compound	space group	case	functional	remark	result
amorphous InGaZnO_x (In/Ga/Zn molar ratio 1/3/2)	-	O atom (bonded to 1 In, 1 Ga and 1 Zn; to 2 In and 1 Ga without the defect; 2.08 Å from the defect) at an O vacancy (charge +2; the missing O was bonded to 2 In, 1 Ga and 1 Zn; nearest metals Zn at 2.2 Å, In at 2.3 Å, In at 2.3 Å, Ga at 2.9 Å and Ga at 3.2 Å)	HSE06 on r2SCAN geometries	such values missed their lab check; a learned potential made the glass	electric quadrupole coupling constant C_Q of the O-17 nucleus 4.95 MHz
the aqueous cleavage of the Si-C bond of SiF3-CH2OH (a cluster model of a low-k film, as made or after a plasma) by acid hydrolysis with H3O⁺	-	3 further explicit waters, etchant at 1 mol/L, associative path	ωB97M-V/SMD//B3LYP-D4	this method missed its lab check; probably too high, as the hydronium must stay beside the bond	effective activation Gibbs energy at 25 °C (maximum rise above the lowest preceding minimum, reactants included) 168.8 kJ mol⁻¹; log10(k_Eyring/s⁻¹) per bond at 25 °C with 1 mol/L etchant -16.8; log10 of the dilute-limit bimolecular TST rate constant per bond in M⁻¹ s⁻¹ at 25 °C -16.8
the gas-phase dissociative electron attachment e⁻ + CrO2(OEt)2 → CrO(OEt)2 + O⁻	-	-	B2GP-PLYP-D3(BJ)//ωB97X-D3(BJ)	not checked against measurements; the double hybrid and the other functionals disagree; spin-contaminated	thermodynamic threshold energy at 0 K 5.10 eV
Al(EtCp)(CH3) adsorbed on Al-terminated NiAl(100)	-	-	rev-vdW-DF2	an adsorbate's ring lies on the surface, and has nearly left its metal; some starts fell apart, so it may be short-lived	d_min(Al_ads-Al_surf) 2.77 Å; minimum adsorbate–surface C–Al distance 2.02 Å; longest aluminum-carbon bond length in the adsorbate 2.02 Å; largest C-C bond length inside the adsorbate 1.57 Å
TiTaN2	#141	interstitial Pd, atomically ordered alloy	r2SCAN meta-GGA	-	q_Bader(Pd) -0.06 e; local magnetic moment on Pd 0 Bohr magnetons; defect relaxation volume 25.0 Å³; shortest palladium-nitrogen distance 1.98 Å; shortest palladium-titanium distance 2.22 Å
monoclinic HfO2	P21/c	Sc on Hf's site next to interstitial Cu, charge +1, spin 1/2, about C1 symmetry, nucleus: Hf with 7 O at 2.05 to 2.22 Å and 1 Cu at 2.59 Å, 2.59 Å from the atom with the most spin	HSE06 hybrid DFT	-	atomic spin population (Voronoi partitioning) -0.005 electrons; atomic d spin population ρ_d (PAW sphere) -0.004 electrons
a-In-Ga-O (cation ratio In:Ga = 1:2)	-	Ga atom (neighbours O at 1.78, 1.82 and 1.88 Å; H at 1.67 Å; nearest metal Ga at 2.93 Å; 1.67 Å from the defect) at an O vacancy holding one H (charge +1; as H on metal; the missing O was bonded to 2 Ga; nearest metals Ga at 1.8 Å, Ga at 2.0 Å, Ga at 2.7 Å, In at 3.3 Å and In at 3.6 Å)	r2SCAN meta-GGA	not checked against measurements; a learned potential made the glass; without the cell's charged background, about 0.2 eV higher per unit of positive charge; with the core hole its sign may differ	initial-state ΔBE(Ga 1s) vs. the Ga mean in the defect-free film 0.66 eV; initial-state Ga 1s core-level shift (CLS) from the same atom's binding energy in the pristine structure 1.06 eV
bare GaN(10-10)	-	surface Ga atom (bonded to 3 N, and to Cl of the adsorbate; 0.1 Å below the adsorbate-free surface's top heavy atom; Ga-N 1.88 to 1.97 Å, Ga-adsorbate Cl 2.52 Å) beside intact adsorbed Si2Cl6, coverage 1.01 per nm²	PBEsol ΔSCF on r2SCAN+rVV10 geometries	its lab check passed, but had no case like this; partly dissociated, with a bond stretched by over 18%; its calibration, in a metal, may not carry over; at best metastable, as a reacted form is lower	Ga 2p3/2 core ionization energy (relative to the vacuum level of the surface with no adsorbate, calibrated using one experimental peak) 1122.80 eV
amorphous InGaZnO_x (In/Ga/Zn molar ratio 1/4/1)	-	O atom (bonded to 1 Ga and 2 Zn; 3.02 Å from the defect) at an O vacancy (charge +2; the missing O was bonded to 1 In, 1 Ga and 1 Zn; nearest metals Ga at 2.4 Å, Zn at 2.6 Å, In at 2.6 Å, Ga at 2.8 Å and Ga at 2.9 Å)	HSE06 on r2SCAN geometries	such values missed their lab check; a learned potential made the glass; the sign means little, as η is near 1	electric quadrupole coupling constant C_Q of the O-17 nucleus -4.99 MHz
a shorted capacitor of polar (Pca21) Hf0.5Zr0.5O2 (111) between Ru(0001) electrodes	-	6 cation planes thick, ordered alloy, hcp Ru strained to fit the film, abrupt single-domain model, polarization counted from cubic fluorite, with Nb in place of the metal of the electrode's first plane at its top interface, polarized toward the top interface, at the interface that the polarization points toward	r2SCAN+rVV10	not checked against measurements; the film became distorted at an interface	Hf(film)–Nb(electrode) contacts per unit interface area 17.7 per nm²; minimum distance between Hf in the film and Nb in the electrode 3.00 Å; mean contact distance between the film's hafnium and the electrode's niobium atoms 3.35 Å
Q³ α-cristobalite SiO2(101) surface (4.9 SiOH nm⁻²)	-	band of the bend of CH bonded to two C and Hf (the 5th highest in wavenumber of 5 such; 3 modes per cell) at the reacting site after the step O-Hf(C5H5)(NMe2)(OH)* + H2O → O-Hf(C5H5)(OH)2* + HNMe2 (earlier: HfCp(NMe2)3 binds at O-H and loses NMe2 as HNMe2, then H2O replaces the grafted group's NMe2 with OH, releasing HNMe2), slab model with a cell area of 1.6 nm²	r2SCAN+rVV10	such values missed their lab check in r2SCAN+rVV10; the product may have lower forms	intensity-weighted centroid of the harmonic frequencies 820 1/cm; harmonic wavenumber after deuteration (H → D) 631 1/cm
zinc-blende aluminium arsenide	-	Si-for-Al substitution adjacent to a vacant Al site, charge -2, atom: Si with 4 As at 2.33 to 2.42 Å, part of the defect	r2SCAN ΔSCF	such values missed their lab check; one k-point can split like atoms by about 0.3 eV; the frozen core may make Si's shifts 10 to 20% too large; less sure, as charge may have moved towards the hole	Si 2p XPS chemical shift vs. Si on the Al site (q = +1) -1.11 eV; final-state contribution to the Si 2p core-level shift relative to Si on the Al site in charge state +1 0.00 eV